{"formula": "RbPI6", "sg": "C2/m", "xc": "PBEsol", "average first-shell bond length around the I site [angstrom]": 2.687}
{"formula": "monoclinic NbOIBr₂", "sg": "C2, no. 5", "xc": "r²SCAN+D3(BJ)", "average first-shell bond length around the I site [angstrom]": 2.657}